At the DFT-r2SCAN level, tetragonal NbW7 (space group P4/mmm, No. 123) (+3.6% uniaxial deformation along [110]) shows a density of states within about 0.2 eV of the Fermi level of 0.351 states/eV per atom, an energy relative to the unstrained cell of 26.09 meV/atom and a uniaxial stress, positive in tension of 13.81 GPa.
According to OFR2, D019 Ni3In (nonmagnetic calculation) has a volume of 12.5 Å³ per atom.